First-principles data

bare α-Al2O3(1-102), C atom (bonded to H and 2 C; one of 5 alike) of intact adsorbed aniline, coverage 0.82 per nm² by HSE06 ΔSCF on r²SCAN+rVV10 geometries (remark: not checked against measurements) => C 1s core-level shift (CLS) vs. C bonded to H and 2 C in gas-phase aniline, averaged over 5 such atoms 0.31 eV
hydroxyl-covered monoclinic ZrO₂(001) with a bridging OH density of 7.5 × 10¹⁴ cm⁻², C atom (in C6H16HfN2; bonded to 3 H and N; one of 2 alike) of the adsorbed product of the step O-H* + O-Hf(NEtMe)3* → (O)2Hf(NEtMe)2* + HNEtMe (earlier: Hf(NEtMe)4 binds at O-H and loses NEtMe as HNEtMe), coverage 0.93 × 10¹⁴ cm⁻² by r²SCAN ΔSCF on r²SCAN+rVV10 geometries (remark: not checked against measurements; the product may have lower forms) => core-level C 1s binding-energy shift relative to C bonded to 3 H and N in gaseous Hf(NEtMe)4, a mean over 4 such atoms -0.10 eV, ΔBE_initial(C 1s) vs. C bonded to 3 H and N in gas-phase Hf(NEtMe)4, 4-atom mean 0.65 eV, C 1s core-level shift, final-state (screening) term, referenced to the average over 4 C bound to 3 H and N in gaseous TEMAH -0.75 eV